## amorphous GaZnO_x (Ga/Zn = 1/2), Ga atom (bonded to 4 O; 2.50 Å from the defect) at interstitial H (charge -1; as H on metal; nearest metals Zn at 1.6 Å, Zn at 1.7 Å, Ga at 2.5 Å, Zn at 2.9 Å and Zn at 2.9 Å)
HSE06 on r²SCAN geometries results
remark: such values missed their lab check; a learned potential made the glass; usually not the lowest form at this charge; includes a lasting rearrangement of the glass
C_Q (e²qQ/h) of ⁷¹Ga: 12.2 MHz